First-principles data

| crystal | system | theory | shortest distance from the molecule's O to the surface's W [Å] | height of the precursor Mo atom above the topmost heavy atom of the undisturbed layer [Å] | net Bader charge of the adsorbed molecule [e] |
|---|---|---|---|---|---|
| bare (110) face of tungsten | Mo(CO)6 adsorbed on a full inhibitor layer of pyrrole (bound by pyrrole → C4H4N* + ½ H2; 4.7 per nm²), less one molecule per cell,, slab cell with a surface area of 1.48 nm² | r2SCAN+rVV10 | 2.19 | 0.8 | -0.29 |